DFT results

amorphous Co₀.₇₃B₀.₂₁Mo₀.₀₆ alloy; r2SCAN (remark: a learned potential made the glass); gravimetric density 8.497 g/cm³; average atomic coordination 12.115; mean bond length ⟨d⟩ 2.413 angstrom; formation energy per atom (E_form) 0.046 eV per atom
a-BCNH (atomic ratio B:C:N:H = 20:12:18:50, density 2.376 g/cm³); r²SCAN+rVV10 (remark: a learned potential made the glass; the glass is under strong stress); constant-volume specific heat (harmonic approximation, 500 K) 1.80 J/(g K); constant-volume specific heat (harmonic approximation, 600 K) 2.09 J/(g K)